DFT results

When the reaction Ni(Me-amd)2* → Ni(Me-amd)* + Me-amd* on Ni-terminated δ-Ni2Si(100) (axes b < a < c) precovered with 6.4 CH3 per nm² (1.57 nm² cell, Me-amd: N,N'-dimethylacetamidinate) is calculated with harmonic transition-state theory on RPBE//rev-vdW-DF2 (remark: the barrier may be too high, as the path starts above the reactants' lowest state; the saddle has no imaginary mode on a rigid slab; the surface itself rearranges; the layer rearranges into a higher form than its reference, and a lower one may exist; DFT didn't follow the whole path; the saddle is mainly another motion than the bond's breaking; may be too fast, as any rise to the separated fragments isn't counted), the log10 of the reaction probability per collision from the gas (300 °C, if the layer doesn't block it) is -32.0.

We ran DD-PBE0 on F occupying the oxygen site in amorphous 1:4:1 In-Ga-Zn oxide (O site originally coordinated by three Ga atoms at 1.90, 1.90 and 1.92 Å) (remark: a learned potential made the glass; not checked against measurements; one site in one model; may include the glass's own relaxation; includes a lasting rearrangement of the glass) and found that its transition level below conduction band (+1/-1) is 0.29 eV.